[DFT (r2SCAN)] amorphous InGaZnO4, O atom (of a hydroxyl; neighbours Ga at 1.86 Å (which has 4 O), Zn at 2.04 Å (4 O), Zn at 2.48 Å (5 O); H at 0.985 Å; 0.99 Å from the defect) at interstitial H (charge +1; as a hydroxyl; nearest metals Zn at 2.3 Å, Ga at 2.5 Å, Zn at 2.6 Å, Ga at 2.7 Å and Zn at 3.4 Å) (remark: not checked against measurements; a learned potential made the glass; without the cell's charged background, about 0.2 eV higher per unit of positive charge; with the core hole its sign may differ): O 1s BE shift (initial state only) vs. mean O BE of the defect-free film = 0.80 eV, initial-state chemical shift of the O 1s XPS binding energy from the same atom's defect-free value = 1.49 eV